With WC, we obtain for a (010) film of CaMg₅Sn₆ (~14 Å slab cut parallel to the {110} planes of the tetragonal parent structure) a vacuum work function of 3.84 eV.
With HSE06 hybrid DFT, we obtain for the (110) surface plane of Sr₄CaZn in P4/mmm, tetragonal (t_film = 11.1 Å) a vacuum work function of 2.65 eV.
Calculations on the (11-20) surface plane of Ti₂GaC MAX phase in P6₃/mmc, hexagonal (t_film = 7.6 Å) with DFT (PBEsol) yield a vacuum work function of 3.17 eV.
Calculations on the (110) surface plane of Hf₂MoPd in Fm-3m, cubic (t_film = 6.9 Å) with r2SCAN+D3(BJ)+SOC yield a vacuum work function of 4.31 eV.
With optPBE-vdW, we obtain for the (110) surface of IrCoCuAl in F-43m (4.1 Å film) a vacuum work function of 4.80 eV.
With DFT (PBEsol), we obtain for the (010) surface plane of Sc₆Zn₅Si in Cmmm, orthorhombic (t_film = 14.0 Å) a vacuum work function of 3.93 eV.
Calculations on the (110) surface plane of BSi₂As in I-42d, tetragonal (t_film = 5.4 Å) with DFT (PBEsol) yield a vacuum work function of 4.59 eV.
With HISS, we obtain for the (100) surface plane of Ba₅RhAu₂ in Pbam, orthorhombic (t_film = 9.0 Å) a vacuum work function of 2.39 eV.